Computed values

Crystal & System & Method & Remark & Forward intrinsic coercive field (maximum-slope estimate from the switching path) [MV/cm] & Backward-switching intrinsic E$_c$, from the steepest gradient of the energy–polarization path [MV/cm] \\
\hline
polar orthorhombic HfO$_2$ (space group 29) with cation-site Y at 6.25% and compensating O vacancies on 1.56% of the O sublattice & +1% biaxially strained (001) film, disorder represented by a single Hf$_{30}$Y$_2$O$_{63}$ SQS, concerted polarization flip along the tetragonal pathway & r2SCAN+rVV10 & this method missed its lab check; the tetragonal structure is no minimum here, so the path may pass by others; real films switch at far lower fields & 14.2 & 12.7 \\
AlN (wurtzite), Mg content 16.7% and Zr content 16.7% of cation sites & (0001) epitaxial film, biaxial strain of -2%, alloy modelled by one Al$_{32}$Mg$_8$Zr$_8$N$_{48}$ SQS, spatially uniform P reversal passing through hexagonal BN-like layers & DFT (PBEsol) & the same calculation in r2SCAN+rVV10 missed its lab check; real films switch at far lower fields & 29.8 & 29.1 \\
wurtzite Zn$_{0.67}$Mg$_{0.33}$O doped with In (4.17% of cation sites), charge-compensated by cation vacancies (2.08% of cation sites) & zero external stress, single Zn$_{29}$Mg$_{16}$In$_2$O$_{48}$ SQS cell, concerted ferroelectric switching via layered hexagonal geometry & r2SCAN meta-GGA & the same calculation in r2SCAN+rVV10 missed its lab check; real films switch at far lower fields & 9.4 & 8.1 \\
polar orthorhombic (Pca21) Hf0.5Zr0.5O2 with Ti on 12.5% of the cation sites & (111) film at -2% biaxial strain, one quasi-random Hf14Zr14Ti4O64 cell, uniform polarization reversal through the tetragonal structure & r2SCAN meta-GGA & the same calculation in r2SCAN+rVV10 missed its lab check; the tetragonal structure is distorted; real films switch at far lower fields & 8.2 & 9.8 \\
polar orthorhombic (Pca21) HfO2 with La on 6.25% of the cation sites and H on 3.12% of the anion sites & stress-free, one quasi-random Hf30La2O62H2 cell, uniform polarization reversal through the tetragonal structure & DFT (PBEsol) & the same calculation in r2SCAN+rVV10 missed its lab check; the tetragonal structure is distorted; real films switch at far lower fields & 16.7 & 10.7 \\
AlN (wurtzite), Ca content 16.7% and Si content 16.7% of cation sites & (0001) epitaxial film, biaxial strain of +3%, alloy modelled by one Al$_{32}$Ca$_8$Si$_8$N$_{48}$ SQS, spatially uniform P reversal passing through hexagonal BN-like layers & r2SCAN+rVV10 & this method missed its lab check; real films switch at far lower fields & 31.0 & 31.2 \\
oxygen-deficient ferroelectric o-phase ZrO$_2$ (Pca2_1), uncompensated, O-site vacancy fraction 1.56% & (001) film at 0% biaxial strain (Zr$_{32}$O$_{63}$ cell), homogeneous polar-to-reversed-polar path via tetragonal symmetry & r2SCAN meta-GGA & the same calculation in r2SCAN+rVV10 missed its lab check; real films switch at far lower fields & 10.2 & 10.3 \\
ZnO (wurtzite), Be content 25% of cation sites & (0001) epitaxial film, biaxial strain of -1%, alloy modelled by one Zn$_{36}$Be$_{12}$O$_{48}$ SQS, spatially uniform P reversal passing through hexagonal BN-like layers & r2SCAN meta-GGA & the same calculation in r2SCAN+rVV10 missed its lab check; real films switch at far lower fields & 33.4 & 34.7 \\
polar orthorhombic (Pca21) HfO2 with Lu on 6.25% of the cation sites and compensating vacancies on 1.56% of the O sites & (111) film at +2% biaxial strain, one quasi-random Hf30Lu2O63 cell, uniform polarization reversal with oxygen crossing the cation planes, through Pbcm & DFT-LDA & the same calculation in r2SCAN+rVV10 missed its lab check; real films switch at far lower fields & 21.8 & 20.6 \\
polar orthorhombic HfO$_2$ (space group 29) with cation-site Sc at 12.5% and compensating O vacancies on 3.12% of the O sublattice & +2% biaxially strained (001) film, disorder represented by a single Hf$_{28}$Sc$_4$O$_{62}$ SQS, concerted polarization flip, polar and spacer layers exchanging roles & DFT-LDA & the same calculation in r2SCAN+rVV10 missed its lab check; real films switch at far lower fields & 23.2 & 16.3 \\
Sn-alloyed polar Pca2₁ HfO$_2$ with Sn on 6.25% of cation sites & Hf$_{30}$Sn$_2$O$_{64}$ SQS (one configuration), (001) film strained biaxially by -2%, collective polarization reversal, anions crossing the cation planes, Pbcm-mediated & r2SCAN+rVV10 & this method missed its lab check; real films switch at far lower fields & 21.2 & 20.9 \\
polar Pca2₁ HfO$_2$ with cation-site Gd and anion-site F fractions of 6.25% and 3.12% respectively & zero pressure, single Hf$_{30}$Gd$_2$O$_{62}$F$_2$ SQS realization, uniform (no nucleation or domain walls) switching through the tetragonal phase & DFT (PBEsol) & the same calculation in r2SCAN+rVV10 missed its lab check; the tetragonal structure is distorted; real films switch at far lower fields & 16.7 & 16.0 \\
polar orthorhombic (Pca21) HfO2 with Er on 6.25% of the cation sites and compensating vacancies on 1.56% of the O sites & (111) film at +2% biaxial strain, one quasi-random Hf30Er2O63 cell, uniform polarization reversal through the tetragonal structure & DFT (PBEsol) & the same calculation in r2SCAN+rVV10 missed its lab check; the tetragonal structure is distorted; real films switch at far lower fields & 11.0 & 10.1 \\
polar orthorhombic Hf$_{0.5}$Zr$_{0.5}$O$_2$ (space group 29) with cation-site Sr at 3.12% and compensating O vacancies on 1.56% of the O sublattice & +1% biaxially strained (001) film, disorder represented by a single Zr$_{16}$Hf$_{15}$SrO$_{63}$ SQS, concerted polarization flip, polar and spacer layers exchanging roles & r2SCAN meta-GGA & the same calculation in r2SCAN+rVV10 missed its lab check; real films switch at far lower fields & 18.0 & 11.7 \\
polar orthorhombic ZrO$_2$ (space group 29) with cation-site In at 6.25% and compensating O vacancies on 1.56% of the O sublattice & -2% biaxially strained (001) film, disorder represented by a single Zr$_{30}$In$_2$O$_{63}$ SQS, concerted polarization flip, polar and spacer layers exchanging roles & DFT-LDA & the same calculation in r2SCAN+rVV10 missed its lab check; real films switch at far lower fields & 10.4 & 8.6 \\
polar Pca2₁ ZrO$_2$ with cation-site La and anion-site H fractions of 3.12% and 1.56% respectively & zero pressure, single Zr$_{31}$LaO$_{63}$H SQS realization, uniform (no nucleation or domain walls) switching through the tetragonal phase & DFT (PBEsol) & the same calculation in r2SCAN+rVV10 missed its lab check; real films switch at far lower fields & 9.8 & 8.9 \\